1. third intermediate in the aqueous cleavage of the Ge-O bond of Ge(OH)F2-OSiH3 (a cluster model of SiGe's oxide) by HF, 3 further explicit waters, etchant at 1 mol/L, associative path; at this point: adduct: ωB97M-V/SMD//B3LYP-D4 Ge-O WBO (bond to leaving group) 0.37, partial charge on the central Ge from IAO population analysis 1.83 e, net atomic charge of the leaving O from IAO population analysis -0.82 e
2. second transition state in the aqueous cleavage of the Ge-O bond of Ge(OH)3-OSiH3 (a cluster model of SiGe's oxide) by HF2⁻, no further explicit waters, etchant at 1 mol/L, associative path; at this point: Ge-O breaks and H transfer: ωB97M-V/SMD//B3LYP-D4 Ge-O WBO (bond to leaving group) 0.16, partial charge on the central Ge from IAO population analysis 1.80 e, net atomic charge of the leaving O from IAO population analysis -0.92 e
3. the fourth transition state in the aqueous cleavage of the Ge-O bond of Ge(OH)F2-OSiH3 (a cluster model of SiGe's oxide) by H3PO4, 3 further explicit waters, etchant at 1 mol/L, associative path; at this point: H transfer: ωB97M-V/SMD//B3LYP-D4 Ge-O WBO (bond to leaving group) 0.35, partial charge on the central Ge from IAO population analysis 1.77 e, net atomic charge of the leaving O from IAO population analysis -0.82 e
4. the first intermediate in the aqueous cleavage of the Ge-O bond of Ge(GeH3)(OH)2-OGeH3 (a cluster model of germanium's native oxide) by HF, 3 further explicit waters, etchant at 1 mol/L, associative path; at this point: adduct: ωB97M-V/SMD//B3LYP-D4 Ge-O WBO (bond to leaving group) 0.71, partial charge on the central Ge from IAO population analysis 1.35 e, net atomic charge of the leaving O from IAO population analysis -0.89 e, Ge-F Wiberg bond order (new bond) 0.51